Calculated properties

Compound  Symmetry  Functional  Volume [Å³/atom]
MgAlF5  C2/c  r2SCAN  11.2